DFT results

Formula  Space group  Theory  Average electron effective mass [m₀]
SrSiVBiO$_8$  P3  PBEsol  0.65